Simulation summary

| crystal | method | height of Co above the clean surface's top atoms [Å] | displacement of Co from the lattice site [Å] | distance from Co to the nearest Ru [Å] | Bader charge of Co [e] | largest displacement of a host atom [Å] |
|---|---|---|---|---|---|---|
| Ru(10-10) with one top-layer Ru atom replaced by Co | rev-vdW-DF2 | -0.11 | 0.11 | 2.53 | 0.09 | 0.03 |